monoclinic HfO2 (space group P21/c), Mg on Hf's site next to interstitial Cu, charge +2, spin 1/2, about C1 symmetry, nucleus: Hf with 7 O at 2.03 to 2.26 Å, 2.12 Å from the atom with the most spin | r2SCAN on HSE06 geometries (remark: hardly checked against measurements for such a metal; the isotropic part lacks core polarization) | isotropic ¹⁷⁷Hf hyperfine coupling a: -19.7 MHz | axial ¹⁷⁷Hf hyperfine coupling b (A∥ = a + 2b): -0.50 MHz